With GGA-PBEsol, we obtain for ZnSnNAs (R3m) a ΔEf of 0.15 eV/atom.
With GGA-PBEsol, we obtain for cubic lithium cadmium chloride (Li₆CdCl₈) (No. 225) (remark: doubtful: it includes the strain energy of another functional's geometry) a ΔEf of -1.71 eV/atom.
With SevenNet-l3i5 (machine-learned potential), we obtain for Cd2Ru2O7 (Fd-3m) a ΔEf of -0.97 eV/atom.
With WC, we obtain for cubic intermetallic TaNbCr₄ (No. 216) (remark: doubtful: it includes the strain energy of another functional's geometry) a ΔEf of -0.08 eV/atom.
Calculations on rhombohedral intermetallic MoCu (No. 166) with SevenNet-0 (machine-learned potential) yield a ΔEf of 0.23 eV/atom.
Calculations on hexagonal platinum tin silicide (Pt₄Sn₃Si₃) (No. 187) with vdW-DF-C09 (remark: doubtful: it includes the strain energy of another functional's geometry) yield a ΔEf of -0.36 eV/atom.
Calculations on monoclinic TiCa₂TeO₆ (No. 12) with GGA-PBEsol (remark: doubtful: it includes the strain energy of another functional's geometry) yield a ΔEf of -2.47 eV/atom.
With PET-MAD-S 1.6 (machine-learned potential), we obtain for tetragonal Sc₂PBr (No. 123) a ΔEf of -1.06 eV/atom.
With DFT-LDA, we obtain for RuCo (Pm-3m) a ΔEf of 0.37 eV/atom.
With DFT-LDA, we obtain for PbSiCl6 (C2) (remark: doubtful: it includes the strain energy of another functional's geometry) a ΔEf of -1.24 eV/atom.
With r²SCAN, we obtain for rock-salt GeS (No. 225) a ΔEf of -0.15 eV/atom. Experiment gives GeS (Pnma) a formation enthalpy of -69 kJ/mol, or -0.358 eV/atom (298 K).
Calculations on cubic copper cobalt telluride (CuCo₂Te₄) (No. 227) with GGA-PBE yield a ΔEf of -0.18 eV/atom.
With RPBE, we obtain for B2 AlCo (No. 221) a ΔEf of -0.58 eV/atom. As measured, AlCo (Pm-3m) has a formation enthalpy of -26.4 kcal/mol, or -0.572 eV/atom (CsCl type).
With WC, we obtain for rhombohedral gold lead phosphide (Au₄PbP₁₀) (No. 160) (remark: doubtful: it includes the strain energy of another functional's geometry) a ΔEf of -0.11 eV/atom.
Calculations on orthorhombic palladium nickel sulfide (PdNiS₂) (No. 25) with PET-OMat-S (machine-learned potential) yield a ΔEf of -0.36 eV/atom.
With MACE-MPA-0 (machine-learned potential), we obtain for rhombohedral Ag₅NBr₂ (No. 166) a ΔEf of 0.25 eV/atom.
With RPBE, we obtain for rhombohedral intermetallic Hf₃W₃Ga₂ (No. 155) (remark: doubtful: it includes the strain energy of another functional's geometry) a ΔEf of 0.05 eV/atom.
With MACE-MPA-0 (machine-learned potential), we obtain for tetragonal In₃PAs₂ (No. 119) a ΔEf of -0.24 eV/atom.
With SevenNet-l3i5+D3(BJ) (machine-learned potential), we obtain for trigonal AlSbO₄ (No. 154) a ΔEf of -1.90 eV/atom.
Calculations on Ru2Cl3I3 (Amm2) with GGA-PBE (remark: doubtful: it includes the strain energy of another functional's geometry) yield a ΔEf of -0.38 eV/atom.
With PET-OMat-S (machine-learned potential), we obtain for orthorhombic V₂Ta₂GeSi₇ (No. 44) a ΔEf of -0.33 eV/atom.
With MACE-MPA-0+D3(BJ) (machine-learned potential), we obtain for Y5GaN6 (P-6m2) a ΔEf of -1.46 eV/atom.
Calculations on a freestanding sheet of lead tin oxide (PbSn₃O₄) with SevenNet-l3i5 (machine-learned potential) (remark: doubtful: it relaxed to a cell whose proportions differ from the given one's by over 8%) yield a ΔEf of -1.24 eV/atom.
With DFT-LDA, we obtain for LiZn (R-3m) a ΔEf of -0.12 eV/atom.
With GGA-PBE, we obtain for cubic tin arsenide (Sn₃As₄) (No. 220) a ΔEf of 0.11 eV/atom.
With r²SCAN, we obtain for rhombohedral AlGa₄As₂Sb₃ (No. 160) (remark: doubtful: it includes the strain energy of another functional's geometry) a ΔEf of -0.29 eV/atom.
With GGA-PBEsol, we obtain for tetragonal lithium manganese tin sulfide (Li₂MnSnS₄) (No. 121) a ΔEf of -0.81 eV/atom.
Calculations on hexagonal intermetallic HfZrNi₆ (No. 187) with MACE-MPA-0 (machine-learned potential) yield a ΔEf of -0.48 eV/atom.
Calculations on TiSiO4 (P2) with GGA-PBEsol yield a ΔEf of -2.95 eV/atom.
Calculations on hexagonal intermetallic ThCu₂ (No. 191) with GGA-PBEsol yield a ΔEf of -0.18 eV/atom.
With PET-MAD-S 1.6 (machine-learned potential), we obtain for monoclinic Al₃YB₂N₆ (No. 8) a ΔEf of -1.05 eV/atom.
Calculations on In4AlSbPAs5 (Cm) with PET-MAD-S 1.6 (machine-learned potential) yield a ΔEf of -0.26 eV/atom.